{"formula": "amorphous In-Ga-Zn-O (In:Ga:Zn = 10:1:1)", "case": "H atom (neighbours Ga at 1.56 Å (which has 3 O); nearest O at 2.81 and 2.85 Å) at an O vacancy holding one H (charge 0; as H on metal; the missing O was bonded to 2 In and 1 Ga; nearest metals In at 2.1 Å, Ga at 2.2 Å, In at 2.4 Å, Zn at 3.8 Å and In at 3.9 Å)", "xc": "r²SCAN", "remark": "not checked against measurements; a learned potential made the glass; it may ionize in a larger cell; this form is never the stable one in HSE06", "¹H isotropic hyperfine parameter a [MHz]": 56.6, "principal hyperfine parameter Aii of ¹H (smallest in magnitude) [MHz]": 53.1, "principal hyperfine parameter Aii of ¹H (second largest in magnitude) [MHz]": 54.3, "strongest principal hyperfine coupling to the hydrogen-1 nucleus [MHz]": 62.2}
{"formula": "amorphous GaZnO_x (Ga/Zn = 5/1)", "case": "H that isn't a hydroxyl's at an O vacancy holding one H (charge 0; with one electron trapped on metals)", "xc": "LAK on r2SCAN geometries", "remark": "not checked against measurements; a learned potential made the glass; such forms are almost never the stable ones; some sites may ionize in a larger cell; some sites aren't minima in HSE06", "¹H isotropic hyperfine coupling a_iso averaged over 32 sites [MHz]": 89, "minimum isotropic ¹H hyperfine coupling constant over 32 sites [MHz]": -2.0, "maximum ¹H Fermi contact term among 32 sites [MHz]": 265, "spread (1 s.d.) of the isotropic hyperfine constant a_iso of ¹H among 32 sites [MHz]": 80, "¹H A_iso, averaged over the 5 sites where it is bonded to 1 Ga [MHz]": 27, "¹H A_iso, averaged over the 16 sites where it is bonded to 2 Ga [MHz]": 92}
{"formula": "amorphous InGaO_x (In/Ga = 1/2)", "case": "H atom (neighbours Ga at 1.70 Å (which has 5 O), Ga at 1.76 Å (4 O); nearest O at 2.37 and 2.40 Å) at an O vacancy holding one H (charge 0; as H on metal; the missing O was bonded to 4 Ga; nearest metals Ga at 1.7 Å, Ga at 2.0 Å, Ga at 2.1 Å, Ga at 2.1 Å and Ga at 3.3 Å)", "xc": "r²SCAN", "remark": "not checked against measurements; a learned potential made the glass; this form is never the stable one in HSE06", "¹H isotropic hyperfine parameter a [MHz]": 11.8, "principal hyperfine parameter Aii of ¹H (smallest in magnitude) [MHz]": 10.4, "principal hyperfine parameter Aii of ¹H (second largest in magnitude) [MHz]": 11.0, "strongest principal hyperfine coupling to the hydrogen-1 nucleus [MHz]": 14.0}
{"formula": "amorphous In-Ga-Zn-O (In:Ga:Zn = 3:1:1)", "case": "H atom (neighbours Zn at 1.66 Å (which has 4 O), In at 2.15 Å (5 O), In at 2.36 Å (5 O); nearest O at 2.42 and 2.47 Å) at an O vacancy with one H 2.9 Å away (charge 0; as H on metal; the missing O was bonded to 2 In, 1 Ga and 1 Zn; the metals nearest to the vacant site are Ga at 1.6 Å, In at 2.2 Å, In at 2.3 Å, Zn at 2.4 Å and Ga at 3.2 Å)", "xc": "LAK on r2SCAN geometries", "remark": "not checked against measurements; a learned potential made the glass; the structure isn't a minimum in HSE06; it may ionize in a larger cell; this form is never the stable one in HSE06", "¹H isotropic hyperfine parameter a [MHz]": 47, "principal hyperfine parameter Aii of ¹H (smallest in magnitude) [MHz]": 45.4, "principal hyperfine parameter Aii of ¹H (second largest in magnitude) [MHz]": 45.7, "strongest principal hyperfine coupling to the hydrogen-1 nucleus [MHz]": 49.9}
{"formula": "amorphous In-Ga-Zn-O (In:Ga:Zn = 1:1:4)", "case": "H atom (neighbours Ga at 1.68 Å (which has 3 O), Zn at 1.75 Å (3 O); nearest O at 2.78 and 2.83 Å) at an O vacancy holding one H (charge 0; as H on metal; the missing O was bonded to 1 Ga and 2 Zn; nearest metals Ga at 1.9 Å, Zn at 2.0 Å, Zn at 2.3 Å, In at 2.8 Å and Zn at 3.5 Å)", "xc": "HSE06 on r2SCAN geometries", "remark": "not checked against measurements; a learned potential made the glass; it may ionize in a larger cell; this form is never the stable one in HSE06", "¹H isotropic hyperfine parameter a [MHz]": 47.4, "principal hyperfine parameter Aii of ¹H (smallest in magnitude) [MHz]": 44.1, "principal hyperfine parameter Aii of ¹H (second largest in magnitude) [MHz]": 44.6, "strongest principal hyperfine coupling to the hydrogen-1 nucleus [MHz]": 53.4}
{"formula": "amorphous In-Ga-Zn-O (In:Ga:Zn = 1:1:2)", "case": "H atom (neighbours Zn at 1.69 Å (which has 3 O), Zn at 1.75 Å (4 O); nearest O at 2.57 and 2.82 Å) at an O vacancy with one H 4.7 Å away (charge 0; as H on metal; the missing O was bonded to 1 In and 2 Zn; the metals nearest to the vacant site are In at 1.6 Å, Zn at 2.2 Å, Zn at 2.4 Å, Zn at 3.1 Å and Ga at 3.4 Å)", "xc": "HSE06 on r2SCAN geometries", "remark": "not checked against measurements; a learned potential made the glass; it may ionize in a larger cell; this form is never the stable one in HSE06", "¹H isotropic hyperfine parameter a [MHz]": 9.7, "principal hyperfine parameter Aii of ¹H (smallest in magnitude) [MHz]": 8.8, "principal hyperfine parameter Aii of ¹H (second largest in magnitude) [MHz]": 9.3, "strongest principal hyperfine coupling to the hydrogen-1 nucleus [MHz]": 10.9}
{"formula": "amorphous InGaO_x (In/Ga = 1/5)", "case": "H atom (neighbours Ga at 1.58 Å (which has 4 O); nearest O at 2.60 and 2.62 Å) at an O vacancy with one H 2.1 Å away (charge 0; as H on metal; the missing O was bonded to 3 Ga; the metals nearest to the vacant site are Ga at 1.7 Å, Ga at 2.2 Å, Ga at 2.4 Å, Ga at 3.2 Å and Ga at 3.4 Å)", "xc": "LAK on r2SCAN geometries", "remark": "not checked against measurements; a learned potential made the glass; this form is never the stable one in HSE06", "¹H isotropic hyperfine parameter a [MHz]": 43.5, "principal hyperfine parameter Aii of ¹H (smallest in magnitude) [MHz]": 40.5, "principal hyperfine parameter Aii of ¹H (second largest in magnitude) [MHz]": 41.5, "strongest principal hyperfine coupling to the hydrogen-1 nucleus [MHz]": 48.3}
{"formula": "amorphous GaZnO_x (Ga/Zn = 1/5)", "case": "H atom (neighbours Zn at 1.65 Å (which has 2 O), Zn at 1.73 Å (3 O); nearest O at 2.56 and 2.79 Å) at an O vacancy holding one H (charge 0; as H on metal; the missing O was bonded to 1 Ga and 2 Zn; nearest metals Zn at 1.6 Å, Ga at 1.9 Å, Zn at 1.9 Å, Zn at 3.1 Å and Zn at 3.5 Å)", "xc": "r²SCAN", "remark": "not checked against measurements; a learned potential made the glass; it may ionize in a larger cell; this form is never the stable one in HSE06", "¹H isotropic hyperfine parameter a [MHz]": 134, "principal hyperfine parameter Aii of ¹H (smallest in magnitude) [MHz]": 131, "principal hyperfine parameter Aii of ¹H (second largest in magnitude) [MHz]": 134, "strongest principal hyperfine coupling to the hydrogen-1 nucleus [MHz]": 138}
{"formula": "low-density a-InGaZnO₄ model with ρ = 5.53 g·cm⁻³", "case": "H atom (neighbours Zn at 1.75 Å (which has 3 O), Zn at 1.77 Å (3 O); nearest O at 2.56 and 2.71 Å) at an O vacancy with one H 2.1 Å away (charge 0; as H on metal; the missing O was bonded to 2 In and 1 Zn; the metals nearest to the vacant site are In at 2.1 Å, In at 2.1 Å, Zn at 2.4 Å, Zn at 3.6 Å and Zn at 3.6 Å)", "xc": "r²SCAN", "remark": "not checked against measurements; a learned potential made the glass; the structure isn't a minimum in HSE06; it may ionize in a larger cell; this form is never the stable one in HSE06", "¹H isotropic hyperfine parameter a [MHz]": 70.7, "principal hyperfine parameter Aii of ¹H (smallest in magnitude) [MHz]": 68.4, "principal hyperfine parameter Aii of ¹H (second largest in magnitude) [MHz]": 69.1, "strongest principal hyperfine coupling to the hydrogen-1 nucleus [MHz]": 74.7}
{"formula": "Ga₂O₃ in the amorphous state", "case": "H atom (neighbours Ga at 1.56 Å (which has 3 O); nearest O at 2.41 and 2.62 Å) at an O vacancy holding one H (charge 0; as H on metal; the missing O was bonded to 3 Ga; nearest metals Ga at 1.8 Å, Ga at 2.3 Å, Ga at 2.8 Å, Ga at 3.1 Å and Ga at 3.6 Å)", "xc": "LAK on r2SCAN geometries", "remark": "not checked against measurements; a learned potential made the glass; this form is never the stable one in HSE06", "¹H isotropic hyperfine parameter a [MHz]": 4.2, "principal hyperfine parameter Aii of ¹H (smallest in magnitude) [MHz]": 3.2, "principal hyperfine parameter Aii of ¹H (second largest in magnitude) [MHz]": 3.4, "strongest principal hyperfine coupling to the hydrogen-1 nucleus [MHz]": 6.0}
{"formula": "amorphous InZnO_x (In/Zn = 2/1)", "case": "H atom (neighbours In at 1.82 Å (which has 4 O), In at 2.01 Å (5 O); nearest O at 2.74 and 2.82 Å) at an O vacancy holding one H (charge 0; as H on metal; the missing O was bonded to 3 In; nearest metals In at 2.1 Å, In at 2.2 Å, In at 2.8 Å, In at 2.9 Å and In at 3.5 Å)", "xc": "LAK on r2SCAN geometries", "remark": "not checked against measurements; a learned potential made the glass; the structure isn't a minimum in HSE06; this form is never the stable one in HSE06", "¹H isotropic hyperfine parameter a [MHz]": 31.3, "principal hyperfine parameter Aii of ¹H (smallest in magnitude) [MHz]": 28.5, "principal hyperfine parameter Aii of ¹H (second largest in magnitude) [MHz]": 29.0, "strongest principal hyperfine coupling to the hydrogen-1 nucleus [MHz]": 36.4}